First-principles data

| Crystal | System | Functional | Largest Cl–Ti–N bond angle [°] |
|---|---|---|---|
| gaseous TiCl3(NEtMe) | name: trichloro(ethylmethylamido)titanium | ωB97X-D3(BJ) | 108 |
| gaseous TiCl4(NMe3)⁻ | doublet, anion of: tetrachloro(trimethylamine)titanium | ωB97X-D3(BJ) | 179 |